- NaAg(NO2)2 (Pmm2): r2SCAN meta-GGA net magnetic moment μ 0.00 μB per atom
- CoCaLi₂O₄ (I4̄2m): r2SCAN meta-GGA net magnetic moment μ 0.62 μB per atom
- La2YCl9 (P63): HSE06 hybrid DFT net magnetic moment μ 0.00 μB per atom
- LaIr2GaSn (P4/nmm): GGA-PBE net magnetic moment μ 0.00 μB per atom
- chromium(II) diphosphate (C2/m): r2SCAN+U net magnetic moment μ 0.00 μB per atom
- K₂InH₆B (P1̄): r2SCANh net magnetic moment μ 0.00 μB per atom
- AlGa₃Fe₈ (Immm): r2SCAN meta-GGA net magnetic moment μ 1.65 μB per atom
- P₃N₅H₄Br₆ (P1): r2SCAN+D4 net magnetic moment μ 0.00 μB per atom